Computed values

r2SCAN with a full core hole predicts that an O atom (neighbours Ga at 1.93 Å (which has 5 O), Zn at 2.03 Å (5 O), In at 2.12 Å (6 O), In at 2.28 Å (6 O)) in non-crystalline InGaZnO4 formed by cooling at 270 kelvin per picosecond (quench 5, defect-free, rearranged to lower energy, 1 eV broadening, energies calibrated to expt. ZnO peak) (remark: such values missed their lab check; a learned potential made the glass) has an onset of the O K-edge absorption (where the cross-section reaches 0.25 Mb) of 532.28 eV, a centroid of the O K-edge absorption (over 528 to 548 eV) of 538.54 eV, a peak energy of the O K-edge absorption (1st of 2 peaks) of 534.3 eV and a peak energy of the O K-edge absorption (2nd of 2 peaks) of 539.6 eV.